Within r²SCAN, Er at the Ta position (Er_Ta) in tantalum(V) nitride (Ta3N5) (Cmcm) (Wyckoff position 4c, coordinated by 6 N at an average distance of 2.08 Å) (remark: a lower state may be missing) is found to have a unpaired electrons outside 4f shells (charge -2) of 0.0.
Within r²SCAN, Er at the Ti position (Er_Ti) in tetragonal perovskite barium titanium oxide (remark: the perfect host is probably unstable at 0 K) is found to have a unpaired electrons outside 4f shells (charge +1) of 0.0, a unpaired electrons outside 4f shells (charge 0) of 1 and a unpaired electrons outside 4f shells (charge -1) of 0.0.